## bare Mo(110), (cyclopentadienyl)indium adsorbed on a full inhibitor layer of (dimethylamino)trimethylsilane (bound by SiMe3(NMe2) → SiC5H14N* + ½ H2; 2.0 per nm²), less one molecule per cell,, 1.54 nm² cell, gas at 10 Pa
transition-state theory on optB88-vdW//r2SCAN+rVV10 results
remark: not checked against measurements; with estimated vibrations
log10 of the equilibrium fractional coverage by the intact molecule at 250 °C, ignoring reactions: 0.0

## a-HfO2 slab with 6.7 surface OH per nm², reaction O-H* + HfCl4 → O-HfCl3* + HCl at a full inhibitor layer of pinacolborane (bound by HBpin + H* → BC6H12O2* + H2; 3.3 per nm²), less one molecule per cell,, surface cell area 1.19 nm²
optB88-vdW//r2SCAN+rVV10 results
remark: not checked against measurements; one patch of a glass that a learned potential made; the top may be a constrained point on the way into the layer
transition-state energy relative to the separated reactants: -0.62 eV
ΔE‡ shift of the TS level by the inhibitor (inhibited − uninhibited, best site on each): 0.87 eV

## a-SiO2 slab with 4.1 surface OH per nm², dicarbonyl(cyclopentadienyl)(ethyl)ruthenium adsorbed on a full inhibitor layer of bis(dimethylamino)dimethylsilane (bound by SiMe2(NMe2)2 + H* → SiC4H12N* + C2H7N; 2.1 per nm²), 1.45 nm² supercell, gas pressure 10 Pa
transition-state theory on optB88-vdW//r2SCAN+rVV10 results
remark: not checked against measurements; one patch of a glass that a learned potential made; the slab has a lower form; with estimated vibrations
log10 of the equilibrium fractional coverage by the intact molecule at 250 °C, ignoring reactions: -5.1

## clean Ru(0001), reaction [C4H10O3Si]H* + Hf(NMe2)4 → [C4H10O3Si]Hf(NMe2)3* + HNMe2 (Hf(NMe2)4 = tetrakis(dimethylamido)hafnium) at a full inhibitor layer of butyltrihydroxysilane (bound by Si(nBu)(OH)3 → SiC4H11O3* + ½ H2; 5.1 per nm²), less one molecule per cell,, 1.57 nm² supercell, gas pressure 10 Pa
transition-state theory on optB88-vdW//r2SCAN+rVV10 results
remark: not checked against measurements; a product has no bond to the surface, and might desorb; the reference layer relaxed to a lower form; with estimated vibrations
log10 of the rate constant of the reverse reaction in s⁻¹ at 250 °C: 4.3

## TiN(100) (clean surface), reaction Mo(MeCp)(CO)2(NO) → O* + C8H7MoNO2* (Mo(MeCp)(CO)2(NO) = dicarbonyl(methylcyclopentadienyl)(nitrosyl)molybdenum) at a full inhibitor layer of aniline (bound by aniline → C6H6N* + ½ H2; 4.5 per nm²), surface cell area 1.78 nm²
optB88-vdW//r2SCAN+rVV10 results
remark: not checked against measurements; from a constrained structure, not a true saddle; its electronic state is in doubt
activation barrier relative to the adsorbed state: 3.64 eV

## amorphous Si3N4 with 4.3 NH2 and 4.3 NH per nm², reaction N-H* + Ni(dmap)2 → N-Ni(dmap)* + Hdmap (Ni(dmap)2 = bis(1-dimethylamino-2-propoxo)nickel), 2.33 nm² cell, gas at 10 Pa
transition-state theory on optB88-vdW//r2SCAN+rVV10 results
remark: r2SCAN+rVV10 missed its lab check on sticking probabilities; a lower, reacted state exists; a structure isn't fully relaxed; its edge-sharing tetrahedra may be unusually reactive; its electronic state is in doubt; one patch of a glass that a learned potential made; the slab has a lower form
Arrhenius activation energy at 250 °C, relative to the adsorbed state: 1.15 eV
log10 k_fwd (k_fwd in s⁻¹, adsorbed reactant) at 250 °C: 2.6
log10 of the fraction of impinging molecules that react at 250 °C: -4.3

## bare Cu(111), reaction [C12H28NSi]* + HfCp(NMe2)3 → NMe2* + [C12H28NSi]Hf(C5H5)(NMe2)2* (HfCp(NMe2)3 = (cyclopentadienyl)tris(dimethylamido)hafnium) at a full inhibitor layer of (dimethylamino)dimethyl(octyl)silane (bound by SiMe2(nOct)(NMe2) → SiC12H28N* + ½ H2; 1.3 per nm²), 1.48 nm² cell, gas at 10 Pa
transition-state theory on r2SCAN+rVV10 results
remark: not checked against measurements; the product can fall back, so it assumes a further step that takes 1 s; with estimated vibrations
log10(net TOF / s⁻¹) at 150 °C, without competing reactions: -23.3
log10(net TOF / s⁻¹) at 250 °C, without competing reactions: -21.2
log10(net TOF / s⁻¹) at 350 °C, without competing reactions: -20.3

## bare W(110), reaction WF6 → WF5* + F*, 1.13 nm² cell
rev-vdW-DF2//r2SCAN+rVV10 results
remark: not checked against measurements
reaction energy before product desorption, relative to the separated reactants: -3.03 eV

## OH-terminated a-MoO3 (4.1 OH/nm²) as a model for molybdenum native oxide, tetrakis(dimethylamido)hafnium adsorbed on a full inhibitor layer of butylphosphonic acid (bound by BuPO3H2 + OH* → PC4H10O3* + H2O; 3.4 per nm²), less one molecule per cell,, 1.46 nm² supercell, gas pressure 10 Pa
transition-state theory on r2SCAN+rVV10 results
remark: not checked against measurements; may be too low, as electrons probably enter the slab's coarsely sampled conduction band; one patch of a glass that a learned potential made; the reference layer relaxed to a lower form; with estimated vibrations
log10 of the equilibrium fractional coverage by the intact molecule at 250 °C, ignoring reactions: 0.0

## Cu2O(100) with 5.6 bridging OH per nm² (a model of copper's native oxide), carrying the product of O-H* + Ru(EtCp)(NC4H4) → O-Ru(EtCp)* + pyrrole, reaction Ru(EtCp)* + H2 → RuH(EtCp)* + H* (with that H on an atom that held the fragment), 1.43 nm² supercell, gas pressure 10 Pa
transition-state theory on optB88-vdW//r2SCAN+rVV10 results
remark: not checked against measurements; a lower path may exist; the precursor's own reaction is doubtful; the product can fall back, so it assumes a further step that takes 1 s; with estimated vibrations
log10(net TOF / s⁻¹) at 150 °C, without competing reactions: -19.2
log10(net TOF / s⁻¹) at 250 °C, without competing reactions: -17.5
log10(net TOF / s⁻¹) at 350 °C, without competing reactions: -16.3
log10(net TOF / s⁻¹) at 450 °C, without competing reactions: -15.5